Computed values

Formula	Symmetry	Case	Theory	Remark	Result
ferroelectric orthorhombic HfO2	-	point defect Zr_Hf, in its lowest form at each charge	r2SCAN	the supercell may bias an open shell's anisotropy; not checked against measurements	slope of the formation energy with tensile biaxial strain in the (001) plane (charge -1, Fermi level at the valence band top) -60 meV/%; slope of the formation energy with tensile strain under uniaxial stress along [100] (charge -1, Fermi level at the valence band top) 12 meV/%
an extra Al atom in amorphous MgAl2O4	-	charge +3, mean over cells	HSE06 on r²SCAN geometries	not checked against measurements; a learned potential made the glass; a lower path may be missing	barrier to migrate 10 Å from its lowest site 3.56 eV
amorphous Si3N4 film surface with NH2 and NH site densities of 4.3 and 4.3 nm⁻², respectively	-	tricarbonyl(1,3-cyclohexadiene)ruthenium adsorbed on a full inhibitor layer of acetylacetone (enol) (bound by Hacac + NH2* → C5H7O2* + NH3; 3.4 per nm²), 1.16 nm² cell	transition-state theory on r²SCAN+rVV10	not checked against measurements; one patch of a glass that a learned potential made; the slab has a lower form; with estimated vibrations	log10 of the rate constant of molecular desorption in s⁻¹ (150 °C) 12.0
reaction W(CH3)* → W* + CH3* on Si-terminated tetragonal WSi2(112)	-	-	harmonic transition-state theory on rev-vdW-DF2	this method missed its lab check on barriers; the saddle has no imaginary mode on a rigid slab; an earlier saddle may be higher	log10 of the forward rate constant in s⁻¹ (200 °C) 7.6; log10 of the forward rate constant in s⁻¹ (300 °C) 8.3; log10 of the forward rate constant in s⁻¹ (400 °C) 8.8; log10 of the backward rate constant in s⁻¹ (300 °C, per site at unit coverages) 9.6
gas-phase reaction Se(iBu)2 → SeH(iBu) + Me2C=CH2	-	-	transition-state theory on CCSD(T)//PBE0-D3(BJ)	not checked against measurements	log10 of the high-pressure rate constant in s⁻¹ (200 °C) -16.7; log10 of the high-pressure rate constant in s⁻¹ (300 °C) -11.2; log10 of the high-pressure rate constant in s⁻¹ (400 °C) -7.4
a parallel bilayer of WSe2 in AbA BcB stacking	-	under a vertical pressure of 0.5 GPa, sites lettered from the bottom, anions in capitals	rev-vdW-DF2	not checked against measurements; sensitive to the choice of valence shells	interlayer spacing between the facing atomic planes 3.120 Å
pristine Ru(0001)	-	surface Ru atom (bonded to 9 Ru, and to 2 Si of the adsorbate; 0.1 Å above the adsorbate-free surface's top heavy atom) beside reacted Si2H6 (split into H2Si2 (on Ru) and 4 × H (on Ru)), coverage 0.99 per nm²	RPBE ΔSCF on r²SCAN+rVV10 geometries	its lab check passed, but had no case like this; other products may be lower	core-level Ru 3d5/2 binding energy (from the Fermi level, calibrated to one measured line) 279.65 eV; core-level Ru 3d5/2 binding-energy shift (relative to the substrate's own line) -0.35 eV
an O vacancy near the interface of amorphous Al2O3 on amorphous InGa3Zn2O8	-	1.9 Å into the amorphous Al2O3 from interface 2, total charge +1, reaction: H in the O vacancy → the vacancy + H on a nearby anion	r²SCAN + harmonic transition-state theory	one path at one site in one model; only H's modes are counted; no tunnelling; not checked against measurements	kinetic isotope effect on the forward rate, hydrogen over deuterium (at 125 °C) 2.0; kinetic isotope effect on the forward rate, hydrogen over deuterium (at 400 °C) 1.6; kinetic isotope effect on the reverse rate, hydrogen over deuterium (at 125 °C) 4.7; kinetic isotope effect on the reverse rate, hydrogen over deuterium (at 400 °C) 2.6
gas-phase reaction Al(dmap)I2 → AlI2 + dmap	-	dmap: 1-dimethylamino-2-propoxide	r²SCAN-D4//PBE0-D3(BJ)	not checked against measurements	reaction enthalpy at 298 K 526.4 kJ/mol
cubic W	Im-3m, no. 229	vanadium on a lattice site	RPBE	the same calculation in PBEsol missed its lab check	isotropic principal value of the elastic dipole (positive if it expands the crystal) -4.6 eV
single Pd atom on freestanding pristine monolayer 1T-PtSe2	-	where it lands, in a periodic sheet of 48 atoms	HSE06+rVV10 on r²SCAN+rVV10 geometries	-	highest filled level relative to the vacuum (on the atom's side) -5.61 eV; lowest empty level relative to the vacuum (on the atom's side) -4.29 eV
gaseous GeMe3(vinyl)	-	name: trimethyl(vinyl)germane	ωB97M-V//ωB97X-D3(BJ)	-	change in the cation's energy on relaxing from the neutral's geometry -0.58 eV